NbPd3Zn2 (space group P4/mmm) was studied in r2SCAN+D3(BJ), where its formation energy from the elements equals -0.5 eV/atom.
Within r2SCAN, Zn3HgS2Se2 (space group C2) is found to have a formation energy from the elements of -0.7 eV/atom.
Al2 Ta1 Zn1 (space group I-4m2, No. 119) was studied in PBEsol, where its formation energy from the elements equals -0.2 eV/atom.
Al1 Ni4 Sc1 (space group Cmmm, No. 65) was studied in MACE-MPA-0 (machine-learned potential), where its formation energy from the elements equals -0.5 eV/atom.
Ga1 In1 P4 Sb2 (space group Amm2, No. 38) was studied in WC, where its formation energy from the elements equals 0.0 eV/atom.
Al1 Cu1 Mg1 (space group P-62m, No. 189) was studied in PET-OMat-S (machine-learned potential), where its formation energy from the elements equals -0.2 eV/atom.
F6 Fr2 Ga1 Na1 (space group Fm-3m, No. 225) was studied in r2SCAN+D4+SOC, where its formation energy from the elements equals -3.0 eV/atom.
Au2 Ba1 Mg1 (space group R-3m, No. 166) was studied in r2SCAN, where its formation energy from the elements equals -0.7 eV/atom.